Simulation summary

## MgGeN2 (space group P3m1), (11-20) facet, 9.6 Å slab
DFT-PBEsol results
ionization energy: 4.84 eV

## AlNbO4 (space group Pbcn), (010) facet, 16.9 Å slab
HSE06@PBE results
ionization energy: 7.98 eV

## diamond-cubic Ge (space group Fd-3m), (001) facet, 5.7 Å layer with hydrogen surface passivation
PBE0@PBE results
ionization energy: 5.83 eV

## GaAl4P3As2 (space group Imm2), (100) facet, 5.9 Å slab
HSE06@PBE results
ionization energy: 5.92 eV